First-principles data

K2TiO3 (Cmcm)
functional: an optimally tuned hybrid
calculated band gap: 6.3 eV

Al₂Cs₃F₉ (R3m, No. 160)
functional: HSE
calculated band gap: 9.2 eV

AgAuTe₄Tl₂ (I4̄2m, No. 121)
functional: HSEsol
calculated band gap: 0.3 eV

Er₂Si₂O₇ (erbium disilicate) (C2/m, No. 12)
functional: GGA-PBE
remark: 4f levels left out
calculated band gap: 4.8 eV

LiCuMgS2 (P21/m)
functional: r2SCANh
calculated band gap: 2.8 eV

Br₃KMn (Pnma, No. 62)
functional: r²SCAN
calculated band gap: 3.4 eV

NiO₃Pr (P2₁/c, No. 14)
functional: HSE
remark: 4f levels left out
calculated band gap: 2.3 eV

Bi₂Lu₆Mn (P6̄2m, No. 189)
functional: r²SCAN
calculated band gap: 0.0 eV

Na3LaO2(O2) (P63/mmc)
functional: HSE
calculated band gap: 4.4 eV

PbBiO₂Br (lead bismuth oxybromide) (P4/mmm, No. 123)
functional: HSE
calculated band gap: 1.4 eV
measured: PbBiO2Br (anti-ThCr2Si2 type): band gap 2.47 eV

BiLuPoSe₂ (R3m, No. 160)
functional: optB86b-vdW
calculated band gap: 0.6 eV

CuGaLiSc (F4̄3m, No. 216)
functional: HSE06 with spin-orbit coupling
calculated band gap: 0.2 eV

F₃OPa (Cc, No. 9)
functional: DD-r2SCANH with spin-orbit coupling
calculated band gap: 5.7 eV

F₃HgTl (Pnma, No. 62)
functional: r²SCAN
calculated band gap: 2.7 eV

Bi₂Ge₂PoTe₄ (P3m1, No. 156)
functional: HSE
calculated band gap: 0.6 eV

FeLiSe₂ (R3m, No. 160)
functional: HSE
calculated band gap: 1.5 eV